formula	method	remark	result
reaction Zr(cyclo[CCHCHCHCH])* → Zr* + cyclo[CCHCHCHCH]* on Si-terminated ZrSi2(021) (axes c < a < b)	r2SCAN+rVV10//rev-vdW-DF2	the same calculation in rev-vdW-DF2 missed its lab check	E<sub>TS</sub> − E<sub>IS</sub>, with the adsorbed reactant as initial state 2.50 eV
interstitial carbon within the layer of free-standing single-layer 2H-WSe<sub>2</sub>	r2SCAN+rVV10	the same atoms are lower as another defect; not checked against measurements	formation energy when neutral (from graphite) 3.70 eV